{"compound": "rhombohedral TiTa2W3Re4", "space_group": "#166", "system": "(10-17) face", "method": "r2SCAN", "work function [eV]": 4.5}
{"compound": "tetragonal LiZnAlAs2", "space_group": "#115", "system": "(001) face", "method": "r2SCAN", "surface energy [J/m²]": 0.8}
{"compound": "tetragonal Ba6Zn2Ta3WO18", "space_group": "#139", "system": "(112) face", "method": "r2SCAN", "surface energy [J/m²]": 1.2}
{"compound": "La2Ni3", "space_group": "P21/c", "system": "no spin", "method": "r2SCAN", "density [g/cm³]": 7.94, "cohesive energy [eV/atom]": 4.63, "states at Fermi level [per eV per atom]": 0.855}
{"compound": "cubic Zn7Be24SiTe32", "space_group": "#215", "method": "r²SCANh", "net magnetic moment [μB per atom]": 0.0}
{"compound": "tetragonal SmNiAsO", "space_group": "#129", "method": "r2SCAN", "bulk modulus [GPa]": 103}
{"compound": "triclinic NaSi13C12H9", "space_group": "#1", "method": "r2SCAN", "density [g/cm³]": 2.18, "cohesive energy [eV/atom]": 5.19}
{"compound": "cubic Th3Ni3As4", "space_group": "#220", "method": "r²SCAN+rVV10", "shear modulus [GPa]": 75, "Young's modulus [GPa]": 189}
{"compound": "trigonal MoAs2Te2", "space_group": "#156", "method": "the study of doping limits (r²SCAN+rVV10, against HSE06's band edges)", "p-type doping limit above the valence-band top [eV]": -0.62, "n-type doping limit below the conduction-band bottom [eV]": 0.22}
{"compound": "orthorhombic BiHf5Si5BO24", "space_group": "#44", "method": "HSE06", "computed band gap [eV]": 2.5}
{"compound": "triclinic Ag8In8AsTe7S7At", "space_group": "#1", "method": "r2SCAN", "volume [Å³ per atom]": 29}
{"compound": "orthorhombic SrTi2O4", "space_group": "#63", "method": "HSE06", "net magnetic moment [μB per atom]": 0.0}